Within r²SCAN + SOC, holes in BaNbO₆SrY in P1̄ is found to have a Seebeck coefficient S at room temperature and doping concentration 1e+18 cm⁻³ of 792 μV/K, a Seebeck coefficient S at room temperature and doping concentration 1e+19 cm⁻³ of 594 μV/K, a Seebeck coefficient S at room temperature and doping concentration 1e+20 cm⁻³ of 396 μV/K and a Seebeck coefficient S at room temperature and doping concentration 1e+21 cm⁻³ of 202 μV/K.